{"compound": "Y5Sc3Se8", "space_group": "R-3m, rhombohedral", "method": "r2SCAN", "modulus of elasticity in shear [GPa]": 37.7, "Young modulus [GPa]": 98.6, "Poisson ratio": 0.31, "density [g cm⁻³]": 5.56, "incompressibility K [GPa]": 84.9, "universal anisotropic index": 3.5}